O1 Pb2 Ti6 in P$\bar{3}$m1
functional: r2SCAN
remark: the magnetic order is undecided
largest atomic moment: 0.38 μB
magnetisation: 0.00 T
size of the spin polarisation at Fermi level: 0.00 %
lead of parallel spins over the best other order: -3 meV per magnetic atom

Ag1 Cd1 Ga1 Te3 in I$\bar{4}$2d
functional: evGW0
calculated band gap: 1.54 eV